Simulation summary

## IrCuCdH6 (C2, #5)
r2SCAN results
hole mass along the a-axis: 0.25 m_e
hole effective mass along the b axis: 0.86 m_e
effective mass of holes along c*: 12 m_e

## VOF (C2, #5)
r2SCAN+U results
hole effective mass at 5° from the normal to the bc plane: 8.8 m_e
hole effective mass along the b axis: 12 m_e
mh at 5° to [001]: 34 m_e